| crystal | space group | theory | volume [Å³ per atom] |
|---|---|---|---|
| Y₂PdSi₃ | P6/mmm | r²SCAN | 19.5 |